At the r²SCAN level, a Si_As center in B₄PAsSb₂ [Pmm2, No. 25] (on 1 of 8 sublattice sites) (remark: doubtful) shows a substitution energy of 0.4 eV.
According to HSE06, S substituting for O in CaCuO2 [P4/mmm] (1 in 16) (remark: doubtful: it includes the strain energy of another functional's geometry) has a substitution energy of 2.8 eV.
At the r²SCAN level, a Sc_Sr center in ordered Sr₀.₅Ca₀.₅Ag [P4/mmm, No. 123] (on 1 of 8 sublattice sites) shows a substitution energy of 0.5 eV.
At the HSE06 level, Pd substituting for Mo in γ-MoC [P-6m2] (1 in 18) shows a substitution energy of 3.7 eV.
At the MACE-MPA-0 (machine-learned potential) level, a Ti_V center in Cs₂AgVS₄ [Fddd, No. 70] (on 1 of 4 sublattice sites) shows a substitution energy of -0.6 eV.
According to rVV10, a Sb_V center (next to 1 S and 5 Se) in Mo₂V₂S₅Se₃ [Pm, No. 6] (on 1 of 4 sublattice sites) has a substitution energy of 4.4 eV.
According to r²SCAN, an Al_Cu center in PtCu₃ [Pm-3m, No. 221] (on 1 of 24 sublattice sites) has a substitution energy of -2.0 eV.
According to LDA, an In_Ga center (8-fold site) in MgNi₄Ga₃ [R-3m, No. 166] (on 1 of 12 sublattice sites) (remark: doubtful: it includes the strain energy of another functional's geometry) has a substitution energy of 1.0 eV.
According to GAM, a Ga_Al center in TiW₂AlC₂ [P6₃/mmc, No. 194] (on 1 of 8 sublattice sites) (remark: doubtful: it includes the strain energy of another functional's geometry) has a substitution energy of -0.1 eV.
According to HSE06, an Al_Cd center in MgCdHg₂Te₄ [R3m, No. 160] (on 1 of 4 sublattice sites) (remark: doubtful: it includes the strain energy of another functional's geometry) has a substitution energy of 0.9 eV.
According to OFR2, a Ti_Sc center in ScPtGa [Pnma, No. 62] (on 1 of 8 sublattice sites) (remark: doubtful: it includes the strain energy of another functional's geometry) has a substitution energy of 1.0 eV.
According to r2SCAN+D3(BJ)+SOC, a Ta_Ca center (16-fold site) in Ca₃Pt₂Ga₉ [C2/m, No. 12] (on 1 of 6 sublattice sites) (remark: doubtful: it includes the strain energy of another functional's geometry) has a substitution energy of 3.3 eV.